Simulation summary

According to PBEsol, tetragonal yttrium hafnium antimonide (YHfSb) (space group #129) has a density of states within about 0.2 eV of the Fermi energy of 0.832 states/eV per atom, a polycrystalline shear modulus in the Voigt-Reuss-Hill approximation of 43.98 GPa, a Hill-averaged Young's modulus of 114.1 GPa, a C11 of 125.2 GPa, a C12 of 86.93 GPa and a C13 of 61.74 GPa. At the MS-B86bl level, Ta4N3 (space group I4/mmm) shows a density of states within about 0.2 eV of the Fermi energy of 0.302 states/eV per atom.